Simulation summary

PrAgAl3 in I4mm, No. 107, biaxially strained by +1.5% in the (100) plane
functional: PBEsol+U
DOS near E_F (about ±0.2 eV): 0.244 states/eV per atom
degree of spin polarisation around E_F: -5.01 %
largest on-site spin moment: 1.928 μ_B

ScNiAl2 in Cmcm, +2.4% uniaxial strain along [100]
functional: N12
DOS near E_F (about ±0.2 eV): 0.491 states/eV per atom

Mn4Pt5 in I4/mmm, No. 139
functional: DFT-LDA
DOS near E_F (about ±0.2 eV): 1.125 states/eV per atom
degree of spin polarisation around E_F: 28.62 %
largest on-site spin moment: 3.339 μ_B

rock-salt SnP in Fm-3m
functional: DFT-LDA
DOS near E_F (about ±0.2 eV): 0.313 states/eV per atom
average v_F: 14.19 10⁵ m/s

NbNiSi in Imm2
functional: DFT (PBEsol)
DOS near E_F (about ±0.2 eV): 0.464 states/eV per atom
structural energy difference relative to the Pnma form: 67.88 meV atom⁻¹

Sr3Ga2As4 in C2/m, No. 12, ε_[010] = -0.5%, uniaxial
functional: DFT (PBEsol)
DOS near E_F (about ±0.2 eV): 0.101 states/eV per atom
energy relative to the unstrained structure: 0.181 meV atom⁻¹
stress along the uniaxial loading direction (positive for tension): -0.366 GPa

digallium pentatelluride in C2/m, No. 12
functional: DFT (PBEsol)
DOS near E_F (about ±0.2 eV): 0.440 states/eV per atom

La2CrRu3P4 in P-4m2, No. 115
functional: MS1
DOS near E_F (about ±0.2 eV): 0.523 states/eV per atom
degree of spin polarisation around E_F: -4.92 %
largest on-site spin moment: 3.172 μ_B

Sc2TiO in P6_3/mmc, No. 194, biaxially strained by +2% in the (0001) plane
functional: HSE06 hybrid DFT
DOS near E_F (about ±0.2 eV): 0.556 states/eV per atom

Mo5Rh3Ni2 in Cm, at 10 GPa
functional: HSE12s
DOS near E_F (about ±0.2 eV): 0.623 states/eV per atom

AgInSTe in R3m, No. 160
functional: r2SCAN meta-GGA
DOS near E_F (about ±0.2 eV): 0.285 states/eV per atom
polycrystalline shear modulus in the Voigt-Reuss-Hill approximation: 8.65 GPa
VRH Young's modulus: 24.50 GPa
elastic tensor component C11: 60.80 GPa
elastic tensor component C12: 46.17 GPa
elastic tensor component C13: 37.88 GPa

VRh in Pmma, on the lattice of NbRh
functional: PBEsol+SOC
DOS near E_F (about ±0.2 eV): 1.369 states/eV per atom
largest on-site spin moment: 0.783 μ_B
largest single-atom μ_orb (magnitude): 0.010 μ_B

ordered HfRuSi0.5Ge1.5 in Amm2, No. 38
functional: DFT-LDA
DOS near E_F (about ±0.2 eV): 0.293 states/eV per atom

V2RhCo in P4/mmm, on the lattice of V2RhPt
functional: SCAN+rVV10
DOS near E_F (about ±0.2 eV): 1.229 states/eV per atom
average v_F: 3.275 10⁵ m/s

VTe2 in P-3m1
functional: v2-sregTM
DOS near E_F (about ±0.2 eV): 0.755 states/eV per atom
average v_F: 2.146 10⁵ m/s
degree of spin polarisation around E_F: 75.99 %
largest on-site spin moment: 1.367 μ_B

Mg4Au3Pb in R-3m, No. 166
functional: DFT (PBEsol)
DOS near E_F (about ±0.2 eV): 0.324 states/eV per atom
polycrystalline shear modulus in the Voigt-Reuss-Hill approximation: 21.78 GPa
VRH Young's modulus: 59.35 GPa
elastic tensor component C11: 121.8 GPa
elastic tensor component C12: 59.40 GPa
elastic tensor component C13: 52.16 GPa

PdPtSi2 in Pmc2_1, No. 26
functional: HSE06 hybrid DFT
DOS near E_F (about ±0.2 eV): 0.225 states/eV per atom
polycrystalline shear modulus in the Voigt-Reuss-Hill approximation: 74.50 GPa
VRH Young's modulus: 196.5 GPa
Poisson's ratio (Hill): 0.319
polycrystalline longitudinal elastic wave velocity v_l: 5.282 km/s
speed of sound (shear waves, polycrystal): 2.723 km/s

Ca2Mg5Si3 in P4mm, No. 99, with the lattice vectors of Sr2Mg5Si3
functional: WC
DOS near E_F (about ±0.2 eV): 0.285 states/eV per atom

SnMoSSe3 in Pm
functional: rev-vdW-DF2
DOS near E_F (about ±0.2 eV): 0.367 states/eV per atom

Y4ZrN5 in I4/m, No. 87
functional: r2SCAN meta-GGA
DOS near E_F (about ±0.2 eV): 0.144 states/eV per atom

Ti3HfNb2GeSi2 in Amm2
functional: LAK
DOS near E_F (about ±0.2 eV): 0.333 states/eV per atom

Zr2IrRu3 in R-3m
functional: r2SCAN meta-GGA
DOS near E_F (about ±0.2 eV): 1.068 states/eV per atom

Cs2NaNbOF5 in I4mm, No. 107
functional: r2SCAN meta-GGA
DOS near E_F (about ±0.2 eV): 0.547 states/eV per atom

HfFe4Zr in F-43m, +1% uniaxial strain along [001]
functional: DFT (PBEsol)
DOS near E_F (about ±0.2 eV): 0.861 states/eV per atom
degree of spin polarisation around E_F: -15.78 %
largest on-site spin moment: 1.706 μ_B
magnetocrystalline anisotropy energy E_MCA (positive favors an easy axis): 0.007 meV atom⁻¹
magnetocrystalline anisotropy energy density (positive for an easy axis): 0.081 MJ/m³
orbital magnetic moment of the most magnetic element: 0.049 μ_B

PdPt5 in C2/m, No. 12, ε_[010] = -2.25%, uniaxial
functional: r2SCAN meta-GGA
DOS near E_F (about ±0.2 eV): 1.686 states/eV per atom
energy relative to the unstrained structure: 5.570 meV atom⁻¹
stress along the uniaxial loading direction (positive for tension): -5.877 GPa

Y4Pd3Pt in P4/mmm, No. 123
functional: N12-SX
DOS near E_F (about ±0.2 eV): 0.374 states/eV per atom

Ti4AuTl3 in P4/mmm, No. 123
functional: rev-vdW-DF2
DOS near E_F (about ±0.2 eV): 0.938 states/eV per atom

Co4Al3Si in R3, No. 146, [1-100]–[0001] shear strain: +1.8%
functional: HSE06 hybrid DFT
DOS near E_F (about ±0.2 eV): 0.407 states/eV per atom
energy relative to the unstrained structure: 1.206 meV atom⁻¹
shear stress component: 1.977 GPa

PtCu in Cmmm, No. 65
functional: DFT-LDA
DOS near E_F (about ±0.2 eV): 0.678 states/eV per atom

Cu3AsSe4 in P-43m, -3% uniaxial strain along [001]
functional: DFT-LDA
DOS near E_F (about ±0.2 eV): 0.423 states/eV per atom

Lu5FeAg4 in P4/mmm, No. 123
functional: HSE06 hybrid DFT
DOS near E_F (about ±0.2 eV): 0.459 states/eV per atom
degree of spin polarisation around E_F: 6.68 %
largest on-site spin moment: 3.384 μ_B

WAlO4 in Cmmm, No. 65, ε_[010] = -1.5%, uniaxial
functional: r2SCAN meta-GGA
DOS near E_F (about ±0.2 eV): 0.156 states/eV per atom
energy relative to the unstrained structure: 2.783 meV atom⁻¹
stress along the uniaxial loading direction (positive for tension): -6.097 GPa